Calculations on orthorhombic AgSn₃Se₄ (space group Cmmm) with r²SCAN+rVV10 yield an energy of formation of -0.38 eV per atom. Calculations on Ti4Mn3Cu (space group Pmmm) with DFT-r2SCAN yield a mean Bader basin volume (Ti) of 11.2 Å³, a mean Bader basin volume (Mn) of 17.8 Å³ and a mean Bader basin volume (Cu) of 17.6 Å³. With DFT-r2SCAN, we obtain for Hf3ZrZn2 (space group P4/mmm) a reflectance (450 nm) of 52 %, a reflectance (550 nm) of 53 %, a reflectance (633 nm) of 54 % and a reflectance (650 nm) of 54 %. Calculations on RbMgPuSe3 (space group Cmcm) with r²SCAN+rVV10 yield a band centre from the valence band top (filled shells, Se 4p) of -2.34 eV. With r²SCAN+U+rVV10, we obtain for monoclinic Mn₂ZrF₈·6H₂O (space group C2/c) an energy above hull of 0.0 meV/atom and a density of 2.93 g/cm³. With DFT-r2SCAN, we obtain for orthorhombic CaBi₂TaO₈ (space group Cmmm) a permittivity at 633 nm (ε1) of 5.0 and a permittivity at 633 nm (ε2) of 0.48. With r²SCAN+U+rVV10, we obtain for rhombohedral RbTl₂VCl₆ (space group R3̄) a sizes of spin moments (with spin-orbit coupling, V) of 1.75 μB and a net spin moment (with spin-orbit coupling) of 2.00 μB per formula unit. With r²SCAN+U, we obtain for monoclinic Ba₂Cu(OH)₆ (barium hexahydroxocuprate(II)) (space group P2₁/c) an electrons per atom (filled shells, Ba 5p) of 5.9, a band centre from the valence band top (filled shells, Ba 5p) of -10.71 eV, an electrons per atom (filled shells, Cu 3d) of 9.2, a band centre from the valence band top (filled shells, Cu 3d) of -3.18 eV, an electrons per atom (filled shells, O 2p) of 5.2 and a band centre from the valence band top (filled shells, O 2p) of -2.69 eV. Calculations on LiH2AsO4 (space group Pna21) with DFT-r2SCAN yield a field gradient Vzz (Li) of -0.079 ×10²¹ V/m², a field gradient's asymmetry (Li) of 0.13, a quadrupole coupling size (Li) of 0.076 MHz, a highest NQR line (Li) of 0.038 MHz, a field gradient Vzz (As) of -8.94 ×10²¹ V/m² and a field gradient's asymmetry (As) of 0.63. With DFT-r2SCAN, we obtain for monoclinic Zr₂Te (space group C2/m) a states at Fermi level with spin-orbit coupling of 0.49 per eV per atom. Calculations on trigonal ZnCrPuO₆ (space group P3̄1c) with DFT-r2SCAN yield a mean electron mass of 11.00 electron masses. With DFT-r2SCAN, we obtain for tetragonal MgZrPt₄Zn₂ (space group P4/mmm) a unscreened plasma energy of free electrons of 5.54 eV, a least unscreened plasma energy over polarisations of 2.71 eV, a lowest plasmon of 12.87 eV, a plasmonic quality −ε1/ε2 at 633 nm of 0.10, a sunlight absorbed by an opaque piece of 40 % and a daylight through a 10 nm film of 27 %.